Calculated properties

According to HSE06 on r2SCAN geometries, a Zn atom (bonded to 4 O; 3.59 Å from the defect) at an O vacancy (charge +2; the missing O was bonded to 2 In and 1 Zn; nearest metals In at 2.3 Å, Zn at 2.3 Å, In at 2.7 Å, Zn at 2.8 Å and Zn at 2.9 Å) in amorphous indium-zinc oxide (1:3 In:Zn) (remark: such values missed their lab check; a learned potential made the glass) has a ⁶⁷Zn quadrupole coupling C_Q (eQV_zz/h) of -15.6 MHz.
At the rev-vdW-DF2//r2SCAN+rVV10 level, BuSH adsorbed on α-quartz SiO2(0001) with 9.7 geminal silanols per nm² (molecular adsorption, coverage 0.70 nm⁻²) (remark: the same calculation in r2SCAN+rVV10 missed its lab check) shows an electronic adsorption energy ΔE_ads, exothermic negative of -0.46 eV.
At the r2SCAN+rVV10//rev-vdW-DF2 level, the reaction WBr5* + SiI3* → WBr4* + SiBrI3* on Si-terminated tetragonal WSi2(112) (remark: this method puts whole depositions too far uphill; the surface itself rearranges; an adsorbate has partly split) shows a reaction energy E_rxn, non-interacting separate adsorbates of 0.12 eV.
According to r2SCAN on r2SCAN+rVV10 geometries, a surface Mo atom (bonded to 10 Mo, and to O of the adsorbate; 0.1 Å above the adsorbate-free surface's top heavy atom; one of 2 alike) beside the adsorbed product of the step OMe* → O* + CH3* (earlier: OMe is adsorbed alone) on bare Mo(110) (coverage 0.89 per nm²) (remark: the product may have lower forms) has an atoms-in-molecules (AIM) charge on Mo in the ground state of 0.30 e and a Bader charge on core-ionised Mo, counting the hole's positive charge of -0.13 e.
At the GGA-PBEsol level, antipolar orthorhombic (Pbca) Hf0.5Zr0.5O2 with Gd on 6.25% of the cation sites and compensating vacancies on 1.56% of the O sites (clamped to the polar phase's (001) plane at +3% biaxial strain, in its own lowest orientation, one quasi-random Hf15Zr15Gd2O63 cell) (remark: not checked against measurements) shows a minimum pseudocubic lattice parameter of 4.907 Å, a median of the three pseudocubic lattice parameters of 5.204 Å and a longest pseudocubic lattice parameter of 5.417 Å.
According to ωB97M-V//ωB97X-D3(BJ), gaseous Cu(NMe2) (name: (dimethylamido)copper) has a N 2p character of the vertically ionized orbital of 68 %, a H 1s character of the vertically ionized orbital of 16 %, a Cu 3d character of the vertically ionized orbital of 5 %, a Cu 4s character of the vertically ionized orbital of 4 % and a √⟨r²⟩ of the orbital emptied upon vertical ionization of 1.6 Å.
According to PBE0-D3(BJ)/SMD//B3LYP-D4, the aqueous cleavage of the Si-N bond of SiF3-N(SiH3)2 (a cluster model of silicon nitride) by OH⁻ with N(CH3)4⁺ (3 further explicit waters, etchant at 1 mol/L, its parts already together, associative path) (remark: this method missed its lab check; the change with temperature is unreliable; ωB97M-V's Si-N barriers are far below those from measured etch rates) has a decadic logarithm of the Eyring–Polanyi rate per bond in s⁻¹ at 80 °C with the pre-formed etchant complex at 1 mol dm⁻³ of 1.4.
According to LAK on r2SCAN geometries, an O atom (bonded to 1 In, 1 Ga and 1 Zn at 1.84 to 2.16 Å) in non-crystalline InGaZnO4 (defect-free quenched configuration #3) (remark: such values missed their lab check; a learned potential made the glass) has a ¹⁷O quadrupolar coupling constant C_Q of 5.16 MHz.
At the r2SCAN+rVV10 level, the etch step *Ti + *OH + HF(g) + H2O(g) → *Ti-F + H2O(g) + H2O(g) (HF turning OH into H2O, with H2O as the proton's relay) on anatase TiO2(001) with 4.7 terminal OH groups per nm², hydroxylated (periodic surface cell, 1.28 nm² in area) shows a zero-point vibrational energy correction to the barrier from the adsorbed state of -0.01 eV, a ΔZPE of the transition state relative to the separated reactants of 0.16 eV and a ZPE correction to the coadsorption energy of the two reactant molecules before reaction of 0.17 eV.
At the r2SCAN+rVV10//rev-vdW-DF2 level, the reaction Zr(CH3)* → Zr(CH2)* + H* on Si-terminated ZrSi2(021) (axes c < a < b) (remark: the same calculation in rev-vdW-DF2 missed its lab check; the barrier may be too low, as DFT didn't follow the whole path) shows a barrier height from the adsorbed reactant to the transition state of 1.11 eV.
At the ωB97M-V//ωB97X-D3(BJ) level, gaseous InH2(tBu) (name: (tert-butyl)dihydridoindium) (remark: not checked against measurements) shows an IP_vert of 8.53 eV, an IE_ad of 7.53 eV, a vertical electron affinity (VEA) of 0.13 eV, an AEA of 0.57 eV and a VDE of the anion of 1.24 eV.
According to PBEsol ΔSCF on r2SCAN+rVV10 geometries, an Al atom (in AlBr2; bonded to 2 Br, and to 3 N of the surface) of the adsorbed product of the step N-H* + AlBr3 → N-AlBr2* + HBr on AlN(10-10) fully covered with Al-NH2 and N-H groups (one NH2 per top Al, one H per top N) (adsorbed at an areal density of 1.08/nm²) (remark: its lab check passed, but had no case like this; its calibration, in a metal, may not carry over; the product may have lower forms) has an Al 2p3/2 binding energy (referenced to the vacuum level of the adsorbate-free surface, calibrated to one measured line) of 78.38 eV.
At the HSE06 hybrid DFT level, H at an interstitial site in 3R-InSe (atoms exchanged with reservoirs of the pure elements) (remark: a lower state may be missing; not checked against measurements) shows a formation energy ΔEf with the Fermi level at the center of the bandgap of 0.97 eV, a q minimizing the formation energy E_f(q) at EF = Eg/2 above the VBM of 1 e, an E_form at the VBM (q = +1) of 0.40 eV and an E_form at the VBM (q = -1) of 2.03 eV.
According to ωB97M-V/SMD//B3LYP-D4 with no outer waters, the aqueous species Hg(C2H3N3)(H2O)5²⁺ (octahedral, singlet, ligand bound by 1 ring N, protonated at ring N; ligand, in any protonation state: 1,2,4-triazole) has a Hg IAO atomic charge of 1.49 e, an intrinsic atomic orbital charge on the 1,2,4-triazole ligand of 0.25 e, an IAO charge per coordinated H2O (avg.) of 0.05 e and a most positive IAO partial charge among the hydrogen atoms of 0.440 e.
At the scalar-relativistic LDA level, an isolated neutral Pd–Sb atom pair (lowest state found, classical two-body scattering using the repulsive portion of V(R), COM collision energy) (remark: not checked against measurements) shows a momentum-transport cross section for collisions at 100 eV of 5.27 Å², a momentum-transport cross section for collisions at 300 eV of 3.48 Å², a momentum-transport cross section for collisions at 1000 eV of 1.95 Å² and a momentum-transport cross section for collisions at 3000 eV of 1.07 Å².
At the HISS level, near-interface V_O for SiO2 on the polar c-plane faces of 4H-SiC (3.4 Å deep in amorphous SiO2 measured from interface 1, SiO2 on the (0001) Si face of 4H-SiC, site bonded to 2 Si atoms) (remark: one site in one model; a metastable level in HSE06; the same calculation in HSE06 missed its lab check) shows an ε(+2/+1) − E_VBM, 4H-SiC of 1.49 eV and an ε(+1/0) − E_VBM, 4H-SiC of 1.11 eV.